{"formula": "YCN", "sg": "C2/m, No. 12", "case": "(010)-oriented surface, t_film = 5.6 Å", "xc": "DFT-r2SCAN", "electron affinity [eV]": 2.1}
{"formula": "Ti4C3N", "sg": "R-3m", "case": "(11-20) surface, 4.5 Å film", "xc": "DFT-r2SCAN", "density of states within about 0.2 eV of the Fermi level [states/eV per atom]": 0.450}